With r2SCAN+rVV10, we obtain for PbTl2Sb2Te5 (space group R3m, #160) a computed bandgap energy of 0.29 eV.